Computed values

[MACE-MPA-0 (machine-learned potential)] Mg2Zn3O5 (R3m): isotropic shear modulus μ (Hill approximation) = 44.73 GPa, E_VRH = 119.8 GPa, elastic stiffness constant C11 = 204.2 GPa, elastic stiffness constant C12 = 94.10 GPa, elastic stiffness constant C13 = 76.74 GPa, elastic stiffness constant C33 = 209.5 GPa
[MACE-MPA-0 (machine-learned potential)] Ni2Co2SiGe (Pm): isotropic shear modulus μ (Hill approximation) = 75.20 GPa, E_VRH = 199.6 GPa, Poisson's ratio from the Hill-averaged bulk and shear moduli = 0.327
[WC] GaAgTe2 (I-42d): isotropic shear modulus μ (Hill approximation) = 15.59 GPa, E_VRH = 42.52 GPa, elastic stiffness constant C11 = 67.24 GPa, elastic stiffness constant C12 = 47.74 GPa, elastic stiffness constant C13 = 44.50 GPa, elastic stiffness constant C33 = 61.29 GPa
[PET-OMat-S (machine-learned potential)] Al6AsP2Sb3 (Cm): isotropic shear modulus μ (Hill approximation) = 31.92 GPa, E_VRH = 81.00 GPa, highest Γ-point phonon frequency of the simulation cell = 397.1 cm^-1, mixing energy relative to Al2AsSb and Al2PSb in the R3m structure = -0.777 meV atom⁻¹, Poisson's ratio from the Hill-averaged bulk and shear moduli = 0.269, HV (empirical estimate) = 4.820 GPa